DFT results

Calculations on manganese on the indium sublattice at the P-core 90° Shockley partial dislocation in indium phosphide (InP) (F-43m) (Burgers vector 1/6⟨112⟩, line along ⟨110⟩, glide plane (111), core structure: glide set, with the double-period reconstruction, one defect per 16.7 Å of line) with HSE06 on r2SCAN geometries (remark: the same calculation in r2SCAN missed its lab check in Si; includes the potential of a charged line, which depends on the cell) yield a binding energy to the dislocation (positive = attractive) at a Fermi level 0.55 eV above the VBM of 0.59 eV and a binding energy to the dislocation (positive = attractive) at a Fermi level 1.35 eV above the VBM of 0.59 eV. With r2SCAN+rVV10, we obtain for a gain peak (mostly the O-H stretch of hydrogen-bonded OH bonded to three La) in the infrared difference spectrum (after less before, reacting groups only, field normal to the surface, 20 cm-1 line width) of the step O-H* + O-HfCl3* → (O)2HfCl2* + HCl (earlier: HfCl4 binds at O-H and loses Cl as HCl) on hydroxylated h-La2O3(0001) (10.0 OH nm⁻²) (1.2 nm² cell) (remark: not checked against measurements; one of several forms of this termination; the product may have lower forms) an IR intensity gain per cell, expressed as a single line of equal peak height of 52 km/mol. With ωB97M-V/SMD//B3LYP-D4, we obtain for Ge–O bond cleavage of the Ge(GeH3)(OH)2–OGeH3 cluster (native GeOx model) by OH⁻ in water (3 further explicit waters, etchant at 1 mol/L, associative path) (remark: this method missed its lab check) a gas-phase electronic component of the free-energy barrier at 25 °C of -131.3 kJ mol⁻¹, a solvation contribution to the Gibbs free energy of activation (implicit solvent, 25 °C) of 84.7 kJ mol⁻¹, a ΔZPE term of the free-energy barrier ΔG‡ at 25 °C of 15.9 kJ mol⁻¹, a thermal enthalpy part of the Gibbs energy barrier at 25 °C of -5.4 kJ mol⁻¹ and an entropy correction (-TΔS) to the Gibbs activation energy at 25 °C of 68.8 kJ mol⁻¹. With HSE06 ΔSCF on r2SCAN geometries, we obtain for a Hf atom occupying a Si lattice site next to a P atom occupying a Si lattice site in β-silicon nitride (charge +1, atom: N with 1 P at 1.60 Å, 1 Si at 1.73 Å and 1 Hf at 2.04 Å, 1.6 Å from the defect) (remark: such values missed their lab check) a N 1s core-level shift relative to the same site in the perfect crystal of 0.71 eV and a N 1s XPS chemical shift vs. the mean of all nitrogen sites in the defect-free crystal of 0.40 eV.